Computed values

r2SCAN+SOC predicts that a neutral Ga self-interstitial (Ga$_\text{i}$) in Co$_{2}$Ga$_{3}$ (space group P-3m1) (supercell of 30 atoms) has a N(E) within ~0.4 eV of E$_{F}$ of 0.582 states/eV per atom. DFT-PBEsol gives the (110) surface of HfPd2Au (space group P4/mmm) (12.1 Å film) a work function Φ of 4.68 eV. DFT-PBEsol predicts that B2 SmTl(110) surface (8.2 Å thin film) (remark: doubtful: the cells may differ in a second way, such as a distortion that only some of them made, so their differences needn't come from the stated change) has a surface energy of 0.70 J/m2. DFT-HSE06 predicts that Pb$_{2}$U (space group Cmmm) has a calculated bandgap energy of 0.00 eV. DFT-r2SCAN predicts that Ga on the Al site (Ga$_\text{Al}$) in Al$_{2}$C$_{5}$Si$_{2}$Zr$_{2}$ (space group R-3m) (25% Ga substitution) has a N(E) within ~0.4 eV of E$_{F}$ of 0.127 states/eV per atom. DFT-PBEsol predicts that a neutral Ru monovacancy (V$_\text{Ru}$) (next to 6 Hf and 2 Zr) in Hf$_{3}$Ru$_{4}$Zr (space group Pmmm) (32-atom supercell, elemental reference states) has a defect formation enthalpy ΔH$_{f}$ of 2.21 eV. DFT-PBEsol gives Co$_{4}$Ni$_{3}$Pt (space group R3m) an a-axis lattice constant of 2.531 Å, a c-axis lattice parameter of 48.58 Å, a crystal density of 11.22 g/cc, an average nearest-neighbor distance ⟨d$_{NN}$⟩ of 2.446 Å and a shortest interatomic distance d$_{min}$ of 2.422 Å. LAK predicts that Cr substituting for V in Mg3VO4 (space group Pm-3m) (1 in 4) has a net spin magnetisation per cell of 1 μ_B. DFT (LDA) gives Cr on the Nb site (Cr$_\text{Nb}$) in C$_{2}$NbTa (space group P-6m2) (1 of 8 replaced) (remark: doubtful) a net spin magnetisation per cell of 0.947 μ_B. DFT-PBEsol predicts that CoGaMnPt(110) surface (space group F-43m) (8.4 Å thin film) has a N(E) within ~0.2 eV of E$_{F}$ of 0.620 states/eV per atom, a spin polarisation in the vicinity of the Fermi level of -9.39 % and a maximum spin magnetic moment on a single atom of 3.732 μ_B. r2SCAN+SOC predicts that Sc15Mo3N16F2 (space group P1) (far pair) (remark: doubtful: it includes the strain energy of another functional's geometry) has a pair association energy (negative favors association) of 0.252 eV. MACE-MPA-0 (machine-learned potential) gives As on the Te site (As$_\text{Te}$) (site 1 of 3) in AlBa$_{2}$Te$_{4}$ (space group P2$_{1}$/m) (1 of 16 replaced) a substitutional energy of 1.48 eV. DFT-r2SCAN gives Ta on the Hf site (Ta$_\text{Hf}$) (site 2 of 2) in GaHf$_{4}$N$_{2}$Sn (space group P-6m2) (1 of 16 replaced) a N(E) within ~0.4 eV of E$_{F}$ of 0.354 states/eV per atom. MS1 gives Al$_{3}$NiTi$_{2}$ (space group P6$_{3}$/mmc) a N(E) within ~0.4 eV of E$_{F}$ of 0.586 states/eV per atom, a spin polarisation in the vicinity of the Fermi level of -21.99 % and a maximum spin magnetic moment on a single atom of 0.858 μ_B. AM05 gives Ti on the Nb site (Ti$_\text{Nb}$) in CrSi2-type niobium digermanide (1 of 9 replaced) (remark: doubtful: it includes the strain energy of another functional's geometry) a substitutional energy of -0.36 eV. DFT-PBEsol predicts that Co$_{3}$Fe$_{5}$(100) surface (space group I4/mmm) (7.9 Å thin film) has a magnetic moment per atom of 2.31 μB per atom. DFT-HSE06 gives Ge on the As site (Ge$_\text{As}$) (site 1 of 2) in Al$_{2}$As$_{3}$In$_{2}$P (space group Amm2) (1 of 12 replaced) (remark: doubtful: it includes the strain energy of another functional's geometry) a substitutional energy of 2.04 eV. DFT-PBEsol predicts that the (11-20) surface of HfZrPd4In2 (space group P-6m2) (6.7 Å film) has a work function Φ of 4.49 eV. DFT-PBEsol predicts that HfO$_{2}$Ti$_{5}$Zr$_{2}$ (space group I4/mmm) has a N(E) within ~0.4 eV of E$_{F}$ of 0.919 states/eV per atom and an energy of mixing ΔE$_{mix}$ (reference states: Hf$_{3}$ZrO and Ti$_{3}$ZrO, both in space group Pm-3m) of 12.90 meV per atom. DFT-r2SCAN gives the (10-11) surface of Ta2W2Mo (space group R-3m) (11.3 Å film) an average nearest-neighbor distance ⟨d$_{NN}$⟩ of 2.663 Å, a slab thickness between the outermost nuclei of 10.11 Å and a shortest interatomic distance d$_{min}$ of 2.542 Å. DFT (LDA) gives the (110) surface of chalcopyrite CuBSe2 (space group I-42d) (5.6 Å film) (remark: doubtful: it includes the strain energy of another functional's geometry) a surface energy of 0.52 J/m2. DFT-HSE06 gives C$_{2}$O$_{6}$Ti (space group P2$_{1}$/c) an a-axis lattice constant of 4.746 Å, a cell length b of 7.955 Å and a lattice angle β of the conventional cell of 121.1 °. DFT-r2SCAN gives SrCa3Zn (space group Cm) a volume per atom of 38.5 Å3/atom. DFT-HSE06 gives Co2PdNi (space group I-4m2) (remark: doubtful: the cells may be in different spin or electronic states, so their differences needn't come from the stated change) a magnetic moment per atom of 1.34 μB per atom. DFT-HSE06 predicts that the (110) surface of Hf2RuRh (space group P4/mmm) (9.1 Å film) (remark: doubtful: it includes the strain energy of another functional's geometry) has a surface energy of 1.88 J/m2. PET-OMAD-S (machine-learned potential) gives GaIn$_{3}$P$_{6}$Sc$_{2}$ (space group C222) a Θ$_{D}$ (elastic) of 253.6 K. r2SCAN+D3(BJ) predicts that Nb$_{2}$S$_{5}$SeW (space group Cm) (remark: doubtful: the cell and its end members may not have kept one structure) has an energy of mixing ΔE$_{mix}$ (reference states: Nb$_{2}$WSe$_{6}$ and Nb$_{2}$WS$_{6}$, both in space group C2/m) of 2.980 meV per atom. vdW-DF3-opt2 predicts that a neutral Ag monovacancy (V$_\text{Ag}$) in AgCa$_{2}$Pd$_{3}$ (space group R-3m) (supercell of 24 atoms) has a N(E) within ~0.4 eV of E$_{F}$ of 0.442 states/eV per atom. MACE-MPA-0 (machine-learned potential) gives a neutral Ni monovacancy (V$_\text{Ni}$) in Ga$_{2}$NiPtSr (space group P4/nmm) (30-atom supercell, elemental reference states) a defect formation enthalpy ΔH$_{f}$ of 0.55 eV. DFT-HSE06 predicts that GePdTi (space group P6$_{3}$mc) has a N(E) within ~0.2 eV of E$_{F}$ of 0.225 states/eV per atom. DFT-PBEsol gives the (010) surface of Rh3CuZn2 (space group Cmmm) (12.6 Å film) a surface energy of 1.97 J/m2. DFT-HSE06 predicts that a neutral Ir-on-Rh antisite defect (Ir$_\text{Rh}$) in Ir$_{3}$Rh$_{3}$Ti$_{2}$ (space group P-6m2) (24-atom supercell, elemental reference states) (remark: doubtful: it includes the strain energy of another functional's geometry) has a defect formation enthalpy ΔH$_{f}$ of -0.07 eV.